DFT results

EuFe2P2 [No. 139], (101)-oriented surface, 3.5-Å-thick slab by HSEsol (remark: doubtful: it includes the strain energy of another functional's geometry) → surface energy 0.9 J/m2
SrMgZn [No. 187], (11-20)-oriented surface, 4.8-Å-thick slab by GGA-PBEsol → surface energy 0.6 J/m2
ordered W0.5Mo0.5Si0.5Ge1.5 [No. 8], (010)-oriented surface, 6.5-Å-thick slab by GGA-PBEsol → surface energy 2.4 J/m2
V4Cr3 [No. 8], (010)-oriented surface, 7.2-Å-thick slab by HSE (remark: doubtful: it includes the strain energy of another functional's geometry) → surface energy 3.3 J/m2
InAl2As3 [No. 9], (010)-oriented surface, 12.3-Å-thick slab by AM05 (remark: doubtful: it includes the strain energy of another functional's geometry) → surface energy 0.6 J/m2
CoNi2Sn4 [No. 12], (110)-oriented surface, 11.3-Å-thick slab by GGA-PBEsol → surface energy 1.3 J/m2
TiRu4Ge3 [I4/mmm], (100) surface, 8.5 Å film by MACE-MPA-0 (machine-learned potential) → surface energy 1.6 J/m2
ordered In0.6Al0.4P0.6Sb0.4 [No. 160], (11-20)-oriented surface, 8.4-Å-thick slab by HSE (remark: doubtful: it includes the strain energy of another functional's geometry) → surface energy 0.5 J/m2
Pd2NiSn4 [No. 166], (10-11)-oriented surface, 14.4-Å-thick slab by GGA-PBEsol → surface energy 0.9 J/m2
Au5Ag4Ge [P4/mmm], (101) surface, 5.7 Å film by r²SCAN → surface energy 0.8 J/m2
PdNi4Cu4 [I4/mmm], (001) surface, 3.5 Å film by r²SCAN+rVV10 (remark: doubtful: it includes the strain energy of another functional's geometry) → surface energy 2.2 J/m2
PtAu3 [No. 139], (100)-oriented surface, 6.2-Å-thick slab by EAM (force field) → surface energy 0.7 J/m2